We ran LDA on a neutral O vacancy in CaC4O4 (I41/amd) (36-atom cell) and found that its computed gap between filled and empty levels is 1.420 eV. When a nanosheet of TeAsCl (#186) (layer count 1) is calculated with r2SCAN+D3(BJ), the energy of formation is -0.3 eV per atom. When Ga3Al2As4Sb (#5) is calculated with GW (G0W0 from r2SCAN), the computed band gap is 1.5 eV. When the point defect Pd_V in bcc vanadium (substitution level 1/32) is calculated with rVV10, the density of states within about 0.4 eV of the Fermi level is 1.511 states/eV per atom.